{"compound": "Fe3AlSiGe", "space_group": "P4mm", "method": "PBEsol", "DOS within ~0.4 eV of E_F [states/eV per atom]": 0.708, "energy per atom referenced to the P4/mmm atomic arrangement [meV/atom]": -6.131}
{"compound": "monoclinic SnCu2SeS2", "space_group": "C2/m", "method": "PBEsol", "lowest optical phonon frequency at Γ (imaginary shown as negative) [cm-1]": 57.06}